Crystal & Symmetry & Functional & Average nearest-neighbor distance around S (CN = 4) [angstrom] \\
\hline
orthorhombic La2TeS2 & Fddd, #70 & HSE06 hybrid DFT & 2.895 \\